r²SCAN with semicore states run on amorphous InGaZnO4 of low density (5.24 g/cm³), O atom (bonded to 1 In, 1 Ga and 1 Zn at 1.84 to 2.02 Å), defect-free, quenched sample 8 (remark: such values missed their lab check; a learned potential made the glass) finished: ¹⁷O NMR quadrupolar coupling parameter C_Q = 5.25 MHz